crystal & space group & theory & result \\
\hline
tetragonal Mg$_{5}$Ga$_{2}$Sn & I4/mcm & r²SCAN & bare intraband plasma frequency ħω_p 4.81 eV; minimum Drude plasma frequency over polarization directions 4.67 eV; lowest plasmon frequency 12.74 eV; LSPR quality factor −ε′/ε″ (λ = 633 nm) 0.36; solar absorptance of an opaque sample 29 %; visible light transmittance of a 10 nm film 15 % \\
triclinic Li$_{3}$Ni$_{2}$Co$_{2}$O$_{8}$ & P$\bar{1}$ & r²SCAN+U & closest Co–O contact distance 1.85 angstrom; closest Ni–O contact distance 1.89 angstrom; closest Li–O contact distance 2.02 angstrom \\
trigonal BaSrPuO$_{6}$ & P312 & r²SCAN & E(VB) − E(VB−1) 0.00 eV \\
orthorhombic CaAuGe & Pnma & r²SCAN & enthalpy of formation -0.79 eV/atom \\
ZrVAt6 & P-31m & r²SCAN+rVV10 & mean atomic volume 40.1 Å³ per atom \\
monoclinic Tl$_{2}$CO$_{3}$ (thallium carbonate) & C2/m & r²SCAN+rVV10 & bulk modulus B$_{0}$ 25 GPa \\
orthorhombic GdNi$_{5}$Si$_{3}$ & Pnma & r²SCAN & enthalpy of formation -0.69 eV/atom \\
LaMgSn2 & I-42m & r²SCAN & mean Bader basin volume V$_{Bader}$ of La 24.6 Å3; mean Bader basin volume V$_{Bader}$ of Mg 9.1 Å3; mean Bader basin volume V$_{Bader}$ of Sn 38.1 Å3 \\